Computed values

[SevenNet-l3i5 (machine-learned potential)] TiCuGe (No. 129): bulk modulus B = 135 GPa